thermal ALD of Ni2Si on Ni-terminated δ-Ni2Si(100) (axes b < a < c) from Ni(PF3)4, then SiHCl3, then H2, doses: 10 Pa for 2 s then 100 Pa for 10 s then 100 Pa for 10 s, with 5 s purges / a mean-field microkinetic model on r²SCAN+rVV10//rev-vdW-DF2 (worse than guessing on published processes) (remark: this model missed its lab check; growth from the precursor alone may be false; unlimited, CVD-like growth from an endless supply of gas, off the film's composition; not yet steady) / net Ni growth per cycle (200 °C): 1.2 atoms/nm² / net Si growth per cycle (200 °C): 0.91 atoms/nm²
thermal ALD of NiSi on Ni/Si-terminated NiSi(111) from Ni(tmeda)Cl2, then SiH3Cl, doses: 10 Pa for 2 s then 100 Pa for 10 s, with 5 s purges, tmeda: tetramethylethylenediamine / a mean-field microkinetic model on r²SCAN+rVV10//rev-vdW-DF2 (worse than guessing on published processes) (remark: this model missed its lab check; growth from the precursor alone may be false; the model has no sink for the precursor's carbon, so any that stays limits growth; some by-products' volatility is assumed; the precursor may be bound too weakly, as this method favours another spin; no growth of NiSi; that may be false, as this functional puts deposition too far uphill) / net Ni growth per cycle (100 °C): 0.00 atoms/nm² / net Si growth per cycle (100 °C): 0.00 atoms/nm² / net Ni growth per cycle (200 °C): 0.032 atoms/nm² / net Si growth per cycle (200 °C): 0.016 atoms/nm²
thermal NiSi2 ALD on Si-terminated NiSi2(111) with the amidinate precursor Ni(Me-amd)2 followed in turn by the co-reactants SiHCl3 and H2, doses: 10 Pa for 2 s then 100 Pa for 10 s then 100 Pa for 10 s, with 5 s purges, Me-amd: N,N'-dimethylacetamidinate / a mean-field microkinetic model on rev-vdW-DF2 (worse than guessing on published processes) (remark: this model missed its lab check; growth from the precursor alone may be false; the precursor already loosens a ligand as it lands; the model has no sink for the precursor's carbon, so any that stays limits growth; saturation is unsure, as dense layers rebuild the surface; self-limited growth, off the film's composition, with solid C favoured; not yet steady) / net Ni growth per cycle (300 °C): 0.54 atoms/nm² / net Si growth per cycle (300 °C): 0.11 atoms/nm²